Calculated properties

Q: What does the study of adsorption in HSE06 (starting from r²SCAN's structures) give for the (20-1) surface of La4Gd2O9 (C2/m) (slab: large)?
A: The ΔE_ads(OH) at the HSE06 level is 1.79 eV.

Task: estimate the the study of adsorption in HSE06 (starting from r²SCAN's structures) result for the monoclinic Ca4Ti3O10(100) surface (P2_1/c).
Answer: ΔE_ads(OH) at the HSE06 level 1.50 eV

Task: estimate the the study of adsorption in HSE06 (starting from r²SCAN's structures) result for the orthorhombic ZrPtGe(001) surface (Pnma).
Answer: ΔE_ads(OH) at the HSE06 level -1.11 eV

Q: What does the study of adsorption in HSE06 (starting from r²SCAN's structures) give for the columbite-type ZnV2O6(100) surface (slab: large)?
A: The ΔE_ads(OH) at the HSE06 level is 1.45 eV.

Q: What does the study of adsorption in HSE06 (starting from r²SCAN's structures) give for the orthorhombic SrCu2O4(021) surface (Cmmm)?
A: The ΔE_ads(OH) at the HSE06 level is 1.99 eV.

Q: What does the study of adsorption in HSE06 (starting from r²SCAN's structures) give for the rhombohedral KNb3Mo2O14(0001) surface (R-3m) (slab: large)?
A: The ΔE_ads(OH) at the HSE06 level is 2.57 eV.

Q: What does the study of adsorption in HSE06 (starting from r²SCAN's structures) give for the tetragonal AlSbO4(110) surface (I4_1md) (slab: large)?
A: The ΔE_ads(OH) at the HSE06 level is 1.55 eV.